Calculated properties

| crystal | space group | theory | volume [Å³ per atom] |
|---|---|---|---|
| Mg3Y3Zn2Al | P-62m | MS0 | 23 |